Simulation summary

Compound & Space group & System & Functional & Remark & Result \\
\hline
ordered LaPd$_2$Ge$_{1.5}$Si$_{0.5}$ & #115 & neutral V$_\text{Ge}$ center (5-fold site), 30 atoms per supercell & optB88-vdW & - & average DOS within approximately ±0.4 eV of the Fermi level 0.544 states/eV per atom \\
NbHf$_4$S$_{10}$ & #12 & Cl$_\text{S}$ center (site 3 of 5), substituted fraction x = 1/30 & rVV10 & doubtful: the cell isn't fully relaxed & average DOS within approximately ±0.4 eV of the Fermi level 0.275 states/eV per atom \\
Ba4Ir2AlGa & Pm & - & r²SCAN+SOC & - & average DOS within approximately ±0.4 eV of the Fermi level 0.890 states/eV per atom \\
Y6Zn3SiGe2 & C2/m & - & r²SCAN & - & average DOS within approximately ±0.4 eV of the Fermi level 0.481 states/eV per atom; Hill shear modulus 35.26 GPa; Hill-averaged Young's modulus 91.02 GPa; mixing enthalpy with respect to P4/mmm Y$_2$ZnSi and P4/mmm Y$_2$ZnGe 0.036 meV per atom; polycrystalline Poisson's ratio ν (Hill average) 0.291; longitudinal sound velocity v$_l$ (polycrystalline) 4.605 km/s \\
Co$_{12}$MoNbTa$_2$ & #5 & - & GGA-PBEsol & - & average DOS within approximately ±0.4 eV of the Fermi level 0.982 states/eV per atom \\
BaAuCu & P-6m2 & Pt substituting for Au, 1 in 8 & r²SCAN & doubtful & average DOS within approximately ±0.4 eV of the Fermi level 0.361 states/eV per atom \\
AlIrO$_4$ & #109 & neutral V$_\text{Ir}$ center, 48 atoms per supercell & r²SCAN+SOC & - & average DOS within approximately ±0.4 eV of the Fermi level 0.445 states/eV per atom \\
CuGePSe & #160 & - & N12 & - & average DOS within approximately ±0.4 eV of the Fermi level 0.200 states/eV per atom \\
Ca4Ag3Bi8 & P-4m2 & neutral Ca vacancy (11-fold site), 30-atom cell & BEEF-vdW & - & average DOS within approximately ±0.4 eV of the Fermi level 0.515 states/eV per atom \\
TaLaGe & #129 & - & HSE & - & average DOS within approximately ±0.4 eV of the Fermi level 0.575 states/eV per atom \\
Al$_5$CoY & #123 & - & OFR2 & - & average DOS within approximately ±0.4 eV of the Fermi level 0.305 states/eV per atom \\
Al$_4$Cu & #139 & Ge$_\text{Al}$ center (next to 8 Al and 4 Cu), dopant: Ge, 12.5% & r²SCAN+D3(BJ) & - & average DOS within approximately ±0.4 eV of the Fermi level 0.326 states/eV per atom \\